Simulation summary

| formula | system | method | remark | result |
|---|---|---|---|---|
| a bilayer of BiTeBr (Te-Bi-Br from the bottom) sliding from AbC AbC to AbC BcA stacking | sites lettered from the bottom, anions in capitals | DFT (LDA) | not checked against measurements | peak sliding shear stress from the AbC AbC stacking configuration 385 MPa |
| bilayer of SnSSe (S-Sn-Se from the bottom) sliding from AbC AbC to AbC BcA stacking | stacking written from the bottom layer up, anion sites capitalized | DFT (LDA) | not checked against measurements | peak sliding shear stress from the AbC AbC stacking configuration 649 MPa |
| parallel bilayer of CdI2-type ZnBr2 on PtSe2 sliding from AbC AbC to AbC BcA stacking | sites labeled bottom to top, uppercase for anions and lowercase for cations, strained to the same lattice parameter | DFT (LDA) | not checked against measurements | peak interlayer shear stress (out of AbC BcA stacking) 329 MPa |